With rVV10, we obtain for As_S (next to 3 Mo) in TiMoS2Se2 (P3m1, no. 156) (1 out of 8) a length of lattice vector a of 3.388 Å, a c of 12.42 Å, an average bond length at the dopant site (3 nearest neighbors) of 2.579 Å and a per-atom volume change ΔV/V0 of 0.254 %.